DFT results

Task: estimate the HSE06 hybrid DFT result for a (11-20) film of LaAg₂Zn (~11 Å thick, indexed on the ordered crystal's axes, outermost Ag replaced by Cu).
Answer: calculated band gap 0.00 eV

Q: What does r2SCAN meta-GGA give for a (010)-oriented Ga₃Al₂P₄Sb surface (Cm) (7.9-Å-thick slab) (remark: doubtful: the cell isn't fully relaxed)?
A: The E_surf is 0.81 J m-2.